First-principles data

Ba3Hg3As2P (P-6) by LDA → average DOS within approximately ±0.2 eV of the Fermi level 0.428 states/eV per atom